First-principles data

ZrGeO4 [P4/nbm, #125] ((001)-plane biaxial strain: -1%) was studied in AK13, where its effective mass of electrons equals 1.32 mₑ. ilmenite-type MgGeO3 [R-3, #148] (uniaxially strained by -1.5% along [1-100], zero transverse strain) was studied in optPBE-vdW, where its effective mass of electrons equals 0.35 mₑ. InAg3P2O8 [C2/m, #12] ((001)-plane biaxial strain: +3%) was studied in AK13, where its effective mass of electrons equals 0.47 mₑ. rhombohedral AlLaO3 [R-3c, #167] (under +2.4% shear between [1-100] and [11-20]) was studied in MGGAC, where its effective mass of electrons equals 0.62 mₑ. Within PBEsol, lead mercury zinc selenide (Pb2Hg2ZnSe5) [I-4m2, #119] (same cell size and shape as Cd2Hg2ZnSe5) (remark: doubtful) is found to have an effective mass of electrons of 0.43 mₑ. C28H12F4N4O2S2 [P-1, #2] (under 1 GPa pressure) was studied in HSE06+D3(BJ) (remark: doubtful), where its effective mass of electrons equals 1.55 mₑ. Within LDA, magnesium lead zinc telluride (MgPb2Zn3Te6) [Pmm2, #25] (remark: doubtful) is found to have an effective mass of electrons of 0.27 mₑ. HfSeCl2 [R3m, #160] was studied in LDA, where its effective mass of electrons equals 0.60 mₑ. Within MVS, Ga3BP4 [I-42m, #121] (under 3 GPa pressure) is found to have an effective mass of electrons of 0.35 mₑ. Within HSE06, Rb2TeCl4Br2 [I4/mmm, #139] is found to have an effective mass of electrons of 0.56 mₑ. Within rVV10, C20H10N4O2 [P-1, #2] (under 4 GPa pressure) is found to have an effective mass of electrons of 1.27 mₑ. Li3Nb2S11 [C2/c] was studied in r2SCAN, where its effective mass of electrons equals 1.47 mₑ.